Computed values

Q: What does HSE06 give for Cu2ZnGeTeSe3 (#1)?
A: The formation energy is -0.4 eV per atom.

Task: estimate the LAK result for Ru2Ni2GeSi (#99).
Answer: volume 13 Å³ per atom

Q: What does LDA give for Rb2LiGaF6 (#225)?
A: The calculated band gap is 6.2 eV.

Q: What does BEEF-vdW give for CuNiSn4 (#123)?
A: The formation energy is 0.0 eV per atom.